{"formula": "α-cristobalite SiO2(101) slab bearing 4.9 single silanols (≡Si-OH) per square nanometer of surface", "case": "band of the symmetric C-H stretch of CH3 bonded to Si (3 modes per cell) at the reacting site after the step Hf-O-H* + SiMe3(NMe2) → Hf-O-SiMe3* + HNMe2 (earlier: HfCl4 binds at O-H and loses Cl as HCl, then H2O replaces the grafted group's Cl with OH, releasing HCl (three times)), slab model with a cell area of 1.6 nm²", "xc": "DFT-PBEsol", "remark": "not checked against measurements; another conformer than in r2SCAN+rVV10; a dipole slope is far from the other methods'; the product may have lower forms", "per-cell infrared absorption intensity for light polarized normal to the surface [km/mol]": 3.0}
{"formula": "AlN(10-10) (clean surface)", "case": "Si atom (bonded to 2 H and 2 I, and to N of the surface) of intact adsorbed SiH2I2, θ = 1.08 nm⁻²", "xc": "r²SCAN ΔSCF on r²SCAN+rVV10 geometries", "remark": "not checked against measurements; at best metastable, as a reacted form is lower", "chemical shift of the silicon 2p3/2 binding energy relative to Si with 2 H and 2 I neighbours in SiH2I2 vapour [eV]": -1.19, "initial-state contribution to the Si 2p3/2 core-level shift relative to Si bonded to 2 H and 2 I in gas-phase SiH2I2 [eV]": 0.16, "relaxation part of the Si 2p3/2 XPS chemical shift relative to silicon bonded to 2 hydrogen and 2 iodine atoms in gas-phase SiH2I2 [eV]": -1.35}
{"formula": "N2O* → NO* + N* on Ir(111) at a MeCp precoverage of 1.9 nm⁻²", "case": "periodic surface cell of 1.61 square nanometres", "xc": "harmonic transition-state theory on RPBE//rev-vdW-DF2", "remark": "the barrier may be too high, as the path starts above the reactants' lowest state", "log10 of the reverse reaction rate per site in s⁻¹ at unit coverages and 300 °C": 1.7, "log10 of the unblocked reaction probability per gas-surface encounter at 300 °C (no blocking by the layer)": -8.2}
{"formula": "TaSi2", "sg": "P6222", "case": "interstitial B next to a vacancy of Ta, in a hole beside the vacant site", "xc": "PBEsol + defect scattering theory", "remark": "not checked against measurements", "isotropic average of the dilute-limit defect resistivity per at.% [μΩ cm per at.%]": 74.6}
{"formula": "initially clean Ta(110) after adsorption of 3.3 O atoms per nm²", "case": "in-plane supercell area: 0.92 nm2", "xc": "rev-vdW-DF2//r²SCAN+rVV10", "remark": "r2SCAN+rVV10 missed its lab check on level shifts", "work function Φ [eV]": 4.59, "ΔWF vs. unmodified surface [eV]": -0.34}
{"formula": "CuAu-ordered GaAlAs2", "sg": "P-4m2", "case": "Ir on Ga's site, an ordered alloy, in the growth that favours it most, with chemical potentials relative to the elements of -1.11 eV for Ir and -0.62 eV for Ga", "xc": "r²SCAN with HSE06 band edges", "remark": "not checked against measurements", "defect formation energy E^f for a mid-gap Fermi level [eV]": 3.10}
{"formula": "SiOCN (amorphous, 11 at% H, model formula Si40O40N18C10H14)", "case": "reaction Si-C + CH3OH → Si-OCH3 + H-C of one molecule with one Si-C bond, attack on one representative Si center with 2 O, 1 N and 1 C neighbors, breaking its 1.86 Å bond to C with 2 H and 2 Si neighbors at 109°, 110° and 112° to that bond", "xc": "r²SCAN+rVV10", "remark": "the glass is a bond-switching model", "ZPE(pre-reaction complex) − ZPE(free molecule) − ZPE(empty glass) [eV]": 0.05, "zero-point correction to ETS, with the free gas and the empty glass as reference [eV]": -0.07}
{"formula": "reaction Al(acac)Cl* → AlCl* + acac* on Al-terminated Ni2Al3(10-11)", "case": "acac: acetylacetonate", "xc": "optB88-vdW//rev-vdW-DF2", "remark": "the same calculation in rev-vdW-DF2 missed its lab check; no saddle was found on the path", "maximum energy along the proposed reaction path, relative to the adsorbed reactant [eV]": 1.16}
{"formula": "restructured clean monoclinic HfO2(001) slab", "case": "recoil ejection of Hf from the surface, 41.04 eV recoil of an Hf lying 0.92 Å below the topmost atom (5 Hf-O bonds to the surface) at 50° to the outward normal, random open azimuth, 1.06 nm² supercell, 0 K, one trajectory", "xc": "r²SCAN molecular dynamics", "remark": "may be off, as the trajectory didn't conserve energy well", "potential energy gain after 12.3 fs [eV]": 3.59, "potential energy gain after 25.65 fs [eV]": 8.00, "potential energy gain after 38.64 fs [eV]": 10.73, "potential energy gain after 54.2 fs [eV]": 13.03, "potential energy gain after 71 fs [eV]": 14.32, "potential energy gain after 90.57 fs [eV]": 14.54}
{"formula": "excess Al atom in non-crystalline Si4O5N2", "case": "total charge 0, sample mean over the set of cells", "xc": "r²SCAN+rVV10 on r²SCAN geometries", "remark": "not checked against measurements; a learned potential made the glass; charge or spin leaves the guest in some cells; a lower path may be missing", "migration barrier over 10 Å from the lowest-energy site [eV]": 3.16}
{"formula": "alpha-quartz germanium dioxide", "case": "(H_i + N_O) complex, charge state +1, total spin 1/2, approximate point group C1", "xc": "r²SCAN on HSE06 geometries", "summed spin population Σρ(Ge) [electrons]": -0.02, "summed spin population Σρ(H) [electrons]": 0.04, "summed spin population Σρ(N) [electrons]": 0.84, "summed spin population Σρ(O) [electrons]": 0.14}
{"formula": "SnF4 surface with (001) orientation", "case": "reaction Sn(HCOO)3* + F* → Sn vacancy + SnF(HCOO)3(g) at a top Sn atom (originally bonded to 6 F), in-plane supercell area: 1.65 nm2", "xc": "ωB97M-V//r²SCAN+rVV10", "remark": "not checked against measurements", "energy to desorb the etch product [eV]": 3.73}
{"formula": "AlSb (aluminum antimonide)", "sg": "F-43m, No. 216", "case": "substitutional Te on the Sb site at the Sb-core 30° Shockley partial, Burgers vector 1/6⟨112⟩, line along ⟨110⟩, glide plane (111), core structure: glide set, with its core atoms paired along the line, one defect per 17.5 Å of line", "xc": "DFT (r2SCAN)", "remark": "not checked against measurements; includes the potential of a charged line, which depends on the cell", "core-site defect level (+1/-1) above bulk Ev [eV]": 0.23}
{"formula": "α-alumina", "sg": "R-3c, No. 167", "case": "(Zr_Al + Zn_Al) complex, charge -1, spin 1/2, about C1 symmetry, nucleus: O with 3 Al at 1.82 to 1.94 Å and 1 Zr at 2.09 Å, 2.09 Å from the atom with the most spin", "xc": "r²SCAN on HSE06 geometries", "¹⁷O NQCC [MHz]": -2.65, "Voronoi spin population of the atom [electrons]": 0.062}
{"formula": "reaction MoCp2Cl2* → Mo(cyclo[CCHCHCHCH])CpCl2* + H* on Mo(110) precovered with 14.3 Zn per nm²", "case": "periodic surface cell of 1.75 square nanometres", "xc": "harmonic transition-state theory on rev-vdW-DF2", "remark": "this method missed its lab check on clean surfaces' barriers; the barrier may be too high, as the path starts above the reactants' lowest state; may be too fast, as any rise to the separated fragments isn't counted", "lg(k_fwd/s⁻¹) at 200 °C": 1.7, "lg(k_fwd/s⁻¹) at 300 °C": 3.5, "lg(k_fwd/s⁻¹) at 400 °C": 4.9, "log10 of the reaction probability per gas-surface collision at 300 °C": -3.2}
{"formula": "adsorbate-free Y2O3(111) in the bixbyite structure", "case": "surface O atom (bonded to 3 Y, and to Si of the adsorbate; 0.2 Å above the adsorbate-free surface's top heavy atom) beside reacted SiMe3Cl (split into C3H9Si (on O and Y) and Cl (on Y)), θ = 0.52 nm⁻²", "xc": "r²SCAN ΔSCF on r²SCAN+rVV10 geometries", "remark": "its lab check passed, but had no case like this; other products may be lower", "EB(O 1s) (adsorbate-free surface E_vac = 0, calibrated to one experimental line) [eV]": 535.67, "O 1s binding energy shift relative to the substrate peak [eV]": 1.86, "initial-state component of the O 1s binding energy shift with respect to the substrate line [eV]": 1.09, "final-state term of ΔEB(O 1s) relative to the substrate peak [eV]": 0.77}
{"formula": "non-crystalline In–Ga–Zn oxide with [In]:[Ga]:[Zn] = 1:4:1", "case": "Ga atom (bonded to 4 O at 1.82 to 1.96 Å), quenched sample no. 7, free of defects", "xc": "r²SCAN with semicore states", "remark": "such values missed their lab check; a learned potential made the glass", "⁷¹Ga quadrupolar coupling constant C_Q [MHz]": -28.4}
{"formula": "Si44O66 model of amorphous SiOₓ with x = 1.5", "case": "one triplet O2 molecule, at one cell's bottleneck, in a ring of 6 Si and 6 O atoms, centred 1.99 Å from the nearest atom of the undisturbed glass, closest contact O to O 2.37 Å", "xc": "r²SCAN+rVV10", "remark": "not checked against measurements; the glass is a bond-switching model; the search can miss sites where the gas takes an electron or reacts", "energy barrier for permeation from the gas phase to the highest saddle point on the most favourable path through the glass [eV]": 1.08, "migration barrier from the lowest-energy site to the highest saddle point on the most favorable path through the glass [eV]": 1.40, "permeation-barrier zero-point correction ΔE_ZPE [eV]": 0.06}
{"formula": "amorphous In-Ga oxide (In:Ga = 3:1)", "case": "O atom (bonded to 2 In and 1 Ga; 3.43 Å from the defect) at an O vacancy (charge 0; the missing O was bonded to 3 In; nearest metals In at 1.6 Å, In at 1.8 Å, In at 2.3 Å, Ga at 3.6 Å and In at 3.8 Å)", "xc": "DFT (r2SCAN)", "remark": "not checked against measurements; a learned potential made the glass; with the core hole its sign may differ", "initial-state oxygen 1s core-electron binding energy minus its mean value in the film without defects [eV]": -0.03, "initial-state oxygen 1s core-electron binding energy minus that of the same atom without the defect [eV]": -0.07}
{"formula": "β-ZrF4(100) with one added ZrF4 unit", "case": "reaction Zr* + 4 F* + PEt3(g) → ZrF4(PEt3)(g) at the added Zr atom (originally bonded to 6 F), in-plane supercell area: 1.54 nm2", "xc": "r²SCAN+rVV10", "remark": "not checked against measurements", "overall energy of reaction per atom etched [eV]": 1.05}
{"formula": "the gas-phase dissociative ionization e⁻ + AlMe2(dmae) → AlMe(dmae)⁺ + CH3 + 2 e⁻", "case": "dmae: 2-dimethylaminoethoxo", "xc": "CCSD(T)//ωB97X-D3(BJ)", "remark": "not checked against measurements", "thermochemical threshold at 0 K [eV]": 8.60}
{"formula": "gaseous ZnCl(OEt)", "case": "name: chloro(ethoxo)zinc", "xc": "G0W0@ωB97X-D3(BJ)//ωB97X-D3(BJ)", "binding energy of occupied level 1, counted from the highest, with levels of like energy grouped [eV]": 10.2}
{"formula": "In3AlAs4", "sg": "P-43m, No. 215", "case": "Cd_Al defect, alloy with ordered site occupancies", "xc": "DD-RSH-CAM + a hydrogenic model with r²SCAN's band mass", "remark": "spin-orbit coupling matters here, and is left out; this method missed its lab check", "(-/0) level relative to the valence band maximum [eV]": 0.04, "(-/0) level's depth below the conduction band minimum [eV]": 1.11}
{"formula": "gas-phase reaction MoH2Cp2 + SiH(NH2)3 → MoH3Cp + Si(NH2)3(cyclo[CHCHCHCHCH])", "case": "second reactant: a molecular model of a hydride on nitride; surface modeled: silicon nitride", "xc": "transition-state theory with Eckart tunneling on r²SCAN-D4//ωB97X-D3(BJ)", "remark": "not checked against measurements; another of the model's groups binds in the highest saddle, which may lie too low; needs a change of spin, so may be far slower", "log10 of the high-pressure-limit rate constant (cm³ molecule⁻¹ s⁻¹) for the singlet pathway at 100 °C": -47.2, "log10 of the high-pressure-limit rate constant (cm³ molecule⁻¹ s⁻¹) for the singlet pathway at 200 °C": -38.5, "log10 of the high-pressure-limit rate constant (cm³ molecule⁻¹ s⁻¹) for the singlet pathway at 300 °C": -34.0, "log10 of the high-pressure-limit rate constant (cm³ molecule⁻¹ s⁻¹) for the singlet pathway at 400 °C": -31.3}
{"formula": "Ti substituting for Ni at the coincidence interface of NiAl(110) with Ru(0001)", "case": "one solute atom per 0.93 nm², matched at 8:15 surface cells, rotated by 30°, Ru strained by -0.2% and -2.2%", "xc": "DFT (r2SCAN)", "remark": "not checked against measurements; an idealized interface, with no sites tried inside the Ru; the conductor would break within itself first", "free-surface segregation energy from a substitutional site in bulk NiAl (negative if bound), solute on the NiAl fracture surface [eV]": -1.01}
{"formula": "a-In-Ga-O (cation ratio In:Ga = 1:5)", "case": "O atom (bonded to 2 In and 1 Ga; 2.80 Å from the defect) at an O vacancy (charge +2; the missing O was bonded to 2 In and 2 Ga; nearest metals Ga at 1.7 Å, Ga at 2.2 Å, In at 2.5 Å, In at 2.9 Å and Ga at 3.1 Å)", "xc": "LAK on r²SCAN geometries", "remark": "such values missed their lab check; a learned potential made the glass; includes a lasting rearrangement of the glass", "C_Q (e²qQ/h) of ¹⁷O [MHz]": 4.18}
{"formula": "a-InGaZnO4", "case": "In atom (with a share of the trapped electrons; neighbours O at 2.10, 2.28 and 2.30 Å; nearest metal Zn at 2.63 Å; 2.08 Å from the defect) at an O vacancy holding one H (charge -1; as H on metal; the missing O was bonded to 2 In and 2 Zn; nearest metals Zn at 1.8 Å, Zn at 2.0 Å, In at 2.1 Å, In at 2.6 Å and Zn at 3.8 Å)", "xc": "LAK on r²SCAN geometries", "remark": "such values missed their lab check, which had only other elements; a learned potential made the glass; it may ionize in a larger cell; metals trap two of the electrons, and in HSE06 such forms are almost never as stable as charge +1", "nuclear quadrupole interaction constant C_Q(¹¹⁵In) [MHz]": -464, "electric field gradient asymmetry parameter": 0.23}
{"formula": "wurtzite-structure CaO with 1 of its Ca atoms replaced by Be, 16 formula units per cell", "case": "fully optimized at 0 GPa", "xc": "DFT-PBEsol", "remark": "not checked against measurements; the wurtzite cell's phonons weren't tested", "E − ERS [meV per formula unit]": 162.5}
{"formula": "non-crystalline In–Ga–Zn oxide with [In]:[Ga]:[Zn] = 5:1:6", "case": "In atom (bonded to 5 O; 3.47 Å from the defect) at interstitial H (charge -1; as H on metal; nearest metals Zn at 1.6 Å, In at 2.0 Å, In at 3.3 Å, In at 3.3 Å and Zn at 3.4 Å)", "xc": "HSE06 on r²SCAN geometries", "remark": "such values missed their lab check, which had only other elements; a learned potential made the glass; usually not the lowest form at this charge", "nuclear quadrupole interaction constant C_Q(¹¹⁵In) [MHz]": 260}
{"formula": "vapor-phase abstraction reaction of (ethylbenzene)(1,3-butadiene)ruthenium with NH2 to Ru(cyclo[C(CH2CH2)CHCHCHCHCH])(CH2CHCHCH2) + NH3", "case": "PhEt: ethylbenzene", "xc": "transition-state theory with Eckart tunneling on PBE0-D3(BJ)//ωB97X-D3(BJ)", "remark": "not checked against measurements", "common logarithm of the high-pressure limiting rate coefficient in cm³ molecule⁻¹ s⁻¹ at 100 °C": -15.9, "common logarithm of the high-pressure limiting rate coefficient in cm³ molecule⁻¹ s⁻¹ at 200 °C": -15.6, "common logarithm of the high-pressure limiting rate coefficient in cm³ molecule⁻¹ s⁻¹ at 300 °C": -15.3, "common logarithm of the high-pressure limiting rate coefficient in cm³ molecule⁻¹ s⁻¹ at 400 °C": -15.0}
{"formula": "Ga3AlP4", "sg": "P-43m, No. 215", "case": "Ti_Ga defect, alloy with ordered site occupancies", "xc": "r²SCAN with HSE06 band edges", "remark": "a further charge may be stable; this method missed its lab check", "most positive thermodynamically stable charge state [e]": 1, "q_min (lowest stable charge state) [e]": -1}
{"formula": "the aqueous cleavage of the Si-O bond of Si(CH3)2-O in the ring Si(CH3)2O(SiH2O) (a cluster model of a low-k organosilicate) by OH⁻", "case": "3 further explicit waters, etchant at 1 mol/L, direct path with no adduct", "xc": "ωB97M-V/SMD//B3LYP-D4", "remark": "this method missed its lab check", "in vacuo electronic energy contribution to the free energy of activation at 25 °C [kJ/mol]": -50.0, "contribution of implicit solvation to the free energy of activation at 25 °C [kJ/mol]": 27.3, "zero-point component ΔE_ZPE of the Gibbs activation energy at 25 °C [kJ/mol]": 7.7, "thermal contribution to the activation enthalpy (excluding zero-point energy) at 25 °C [kJ/mol]": 0.1, "−TΔS contribution to ΔG‡ at 25 °C [kJ/mol]": 51.8}